Computed values

At the r2SCAN on r2SCAN+rVV10 geometries level, a surface Cu atom (bonded to 9 Cu, and to O of the adsorbate; 0.1 Å above the adsorbate-free surface's top heavy atom) beside intact adsorbed tBuCOOH on clean Cu(111) (coverage = 1.14/nm2) shows a Cu Bader charge (ground state) of 0.17 e and a Bader atomic charge q(Cu) in the core-hole final state, hole charge counted of 0.67 e.